## CuLiS8Zr4 [I-4m2, No. 119], neutral antisite copper on the sulfur sublattice (Cu_S) (next to 1 Li and 3 Zr), supercell size: 28 atoms, reference: pure elements
PET-MAD-S 1.6 (machine-learned potential) results
formation energy: 4.45 eV